Simulation summary

r2SCAN meta-GGA gives Be₂Al₂Si₂P₅N in #1 (ε_[100] = -3.6%, uniaxial) a lattice constant a of 5.944 Å, a length of lattice vector b of 6.170 Å, a lattice parameter c of 6.758 Å, a theoretical density of 2.628 g/cc, an average nearest-neighbor distance of 2.026 Å and a minimum first-shell coordination distance d_min of N of 1.833 Å. r2SCAN meta-GGA gives BaYCuS3 in Cmcm a lattice constant a of 4.012 Å, a length of lattice vector b of 13.52 Å, a lattice parameter c of 10.24 Å, a theoretical density of 4.614 g/cc, an average nearest-neighbor distance of 2.538 Å and a minimum first-shell coordination distance d_min of Cu of 2.327 Å. r2SCAN meta-GGA predicts that BaYSe₂F in #123 ((001) in-plane biaxial strain of -3%) has a lattice constant a of 5.420 Å, a lattice parameter c of 4.389 Å, a theoretical density of 5.192 g/cc, an average nearest-neighbor distance of 2.659 Å, a minimum first-shell coordination distance d_min of Y of 2.194 Å and a longest Y bond length in the first coordination shell of 2.194 Å. DFT (PBEsol) predicts that In3AlN3As in Pm has a lattice constant a of 5.587 Å, a length of lattice vector b of 3.500 Å, a lattice parameter c of 7.059 Å, a theoretical density of 5.878 g/cc, an average nearest-neighbor distance of 2.090 Å and an angle β between the conventional lattice vectors a and c of 91.89 degrees.